RPBE//rev-vdW-DF2 predicts that Mo(NH₃)Cl₂* → Mo(HCl)(NH₂)Cl* on the Mo/N-terminated β-Mo₂N(001) surface has an activation barrier from the adsorbed reactant of 1.72 eV.
optB88-vdW//rev-vdW-DF2 gives surface decomposition of SiHCl₃* to SiCl₃* + H* on the Si termination of TiSi₂(111) in the C54 phase (remark: the same calculation in rev-vdW-DF2 missed its lab check; an adsorbed state has a lower form, perhaps behind a barrier; a pose with a barely broken bond is lower; an earlier saddle may be higher; only an estimate, as no saddle converged) an activation barrier from the adsorbed reactant of 0.05 eV.
RPBE//rev-vdW-DF2 predicts that SiI₃CH₃* → SiI₂CH₃* + I* on the Si-terminated (101̄1) surface of hexagonal MoSi₂ (remark: the surface itself rearranges; the reactant is unbound in this method, so this means little) has an activation barrier from the adsorbed reactant of 0.63 eV.
r2SCAN+rVV10//rev-vdW-DF2 predicts that ring cleavage of surface-bound cyclo[CCCH(O)CHCH] to give the open-chain species CCHCHCH(C)O* on Ir(211) (remark: the same calculation in rev-vdW-DF2 missed its lab check) has an activation barrier from the adsorbed reactant of 0.86 eV.